compound	symmetry	theory	remark	enthalpy of formation [eV/atom]
Ti4ZrRh	P4/mmm, no. 123	PET-OMat-S (machine-learned potential)	-	-0.27
Ag2S3	Fdd2, no. 43	HSE06	doubtful: it relaxed to a cell whose proportions differ from the given one's by over 8%	-0.03
SnSiSSe3	P3m1, no. 156	r²SCAN+D3(BJ)	-	-0.42
HfMoS3Te	P3m1	rVV10	-	-0.88